Computed values

Lu(10-11) (P6<sub>3</sub>/mmc)/Rb<sub>2</sub>O(100) (Fm-3m) stack, fit 4 / r2SCAN+rVV10 / shortest distance across: 3.95 Å / interface dipole: 1.84 eV
Pt<sub>3</sub>Ge(112) (I4/mcm)/VFeSb(110) (F-43m) stack / r2SCAN+rVV10 / shortest distance across: 2.28 Å / interface dipole: 1.02 eV
4H SiC(0001)A on P-3m1 MgO2H2(0001) / r2SCAN+rVV10 / shortest distance across: 2.45 Å
Al(111) (Fm-3m)/Bi<sub>2</sub>Se<sub>3</sub>O<sub>10</sub>(110) (C2/c) stack / r2SCAN+rVV10 / shortest distance across: 1.78 Å / interface dipole: -0.502 eV
PtSe<sub>2</sub>(0001) (P-3m1)/LaCuOSe(100) (P4/nmm) stack / r2SCAN+rVV10 / shortest distance across: 3.13 Å / interface dipole: 1.16 eV
Au(100) (Fm-3m)/SrIn<sub>2</sub>O<sub>4</sub>(100) (Pnma) stack / r2SCAN+rVV10 / shortest distance across: 2.17 Å / interface dipole: 0.0586 eV
I4/mcm Ta5Si3(211) on Fd-3m C(100), fit 2 / r2SCAN+rVV10 / shortest distance across: 1.82 Å
MgPd(110) (Pm-3m)/MoS<sub>2</sub>(0001) (R3m) stack / r2SCAN+rVV10 / shortest distance across: 2.50 Å / interface dipole: -0.600 eV
TiN(100) (Fm-3m)/Cs<sub>2</sub>GeF<sub>6</sub>(110) (Fm-3m) stack / r2SCAN+rVV10 / shortest distance across: 2.24 Å / interface dipole: 0.677 eV
SiTe<sub>2</sub>(01-11) (P-3m1)/Sb<sub>2</sub>S<sub>3</sub>(100) (Pnma) stack / r2SCAN+rVV10 / shortest distance across: 3.50 Å / interface dipole: -0.323 eV
TiN(100) (Fm-3m)/AgAlO<sub>2</sub>(10-10) (P6<sub>3</sub>/mmc) stack / r2SCAN+rVV10 / shortest distance across: 2.00 Å / interface dipole: -1.00 eV
NbN(10-10) (P-6m2)/Zn<sub>3</sub>Mo<sub>2</sub>O<sub>9</sub>(001) (P2<sub>1</sub>/m) stack / r2SCAN+rVV10 / shortest distance across: 2.01 Å / interface dipole: -0.201 eV